First-principles data

PBE run on CdZnAl4O8 (F-43m) finished: me* = 0.32 m0
PBE+D3(BJ) run on trigonal VSn2S6 (P-3m1), +2% (0001) biaxial strain, out-of-plane dimension fixed finished: total magnetic moment per atom = 0.1 Bohr magnetons per atom
GW (G₀W₀@PBE) run on SnSi3 (P-4m2) finished: computed lowest direct bandgap = 0.884 eV
PET-OMAD-S (machine-learned potential) run on TiS (P-6m2), -1% uniaxial strain along [0001] (remark: without LO-TO splitting) finished: highest Γ-point phonon frequency = 396 cm⁻¹
PBE+D3 run on tetragonal In3GaSb2As2 (P-4m2) finished: enthalpy of formation = -0.2 eV atom⁻¹
PBE+U run on tetragonal CuScO2 (P4/mmm) finished: average DOS within approximately ±0.2 eV of the Fermi level = 0.294 states/eV per atom, average Fermi velocity = 5.002 10⁵ m/s
PBEsol run on ZrGe2SiO8 (Cmm2) finished: lowest zone-center optical phonon frequency (negative if imaginary) = 52.51 cm⁻¹
PBEsol run on SiC (P63/mmc), -2% uniaxial strain along [11-20] finished: average DOS within approximately ±0.2 eV of the Fermi level = 0.115 states/eV per atom
r2SCAN run on hexagonal CoSbS2Te2 (P-6m2) (remark: doubtful: it includes the strain energy of another functional's geometry) finished: enthalpy of formation = 0.1 eV atom⁻¹
PET-OMAD-S (machine-learned potential) run on β′-AgZn (Pm-3m), +2% (001) biaxial strain finished: strain energy per atom = 1.294 meV atom⁻¹, average in-plane stress (σxx + σyy)/2 (tensile > 0) = 0.768 GPa
PET-OMat-S (machine-learned potential) run on trigonal CdMn2GeO6 (P-3m1) (remark: doubtful: it relaxed to a cell whose proportions differ from the given one's by over 8%) finished: bulk elastic modulus = 137 GPa
PBEsol run on orthorhombic Al4PAs2Sb (Pmm2) (remark: doubtful) finished: static dielectric constant ε0 = 12